Simulation summary

[r2SCAN+rVV10] non-polar orthorhombic (Pbcn) Hf0.75Zr0.25O2 with Ti on 3.12% of the cation sites, stress-free, one quasi-random Hf23Zr8TiO64 cell: mean Bader charge of Ti = 2.38 e, mean Bader charge of Hf = 2.74 e, mean Bader charge of Zr = 2.71 e, mean Bader charge of O = -1.36 e